Li$_6$VPO$_8$ in Pm by PBE+U (remark: doubtful: it includes the strain energy of another functional's geometry) -> energy of mixing from Li3VO4 and Li3PO4 in the Pmn21 structure 2.688 meV/atom